Compound & Space group & Case & Functional & Remark & Result \\
\hline
Al$_{2}$Cu & I4/mcm, No. 140 & freestanding 0.99 nm thick membrane with (110) surface orientation, made, 9 atomic layers, both faces Al-terminated and cut 1.35 Å above the next Al layer, with 4.9 H atoms/nm² adsorbed in an ordered layer on the top face, 300 K, current along [001] & PBEsol on rescaled r²SCAN geometries & not checked against measurements & ballistic conductance per unit width at E − E$_{F}$ = -0.2 eV 8.00 G₀/nm; ballistic conductance per unit width at E − E$_{F}$ = -0.1 eV 8.84 G₀/nm; ballistic conductance per unit width at E − E$_{F}$ = +0.1 eV 7.50 G₀/nm; ballistic conductance per unit width at E − E$_{F}$ = +0.2 eV 6.67 G₀/nm \\
Pca2_1 ZrO$_{2}$ (001) slab in vacuum (6 cation layers) & - & polar axis c, with 1 × (F⁻ added on the positive face and O replaced by F on the negative face) per 27 Å² cell & r²SCAN+rVV10 & not checked against measurements & average bond length of 4-fold coordinated O at the positive polar surface 2.20 Å; average Bader charge of 4-fold coordinated O on the positive polar surface -1.36 e \\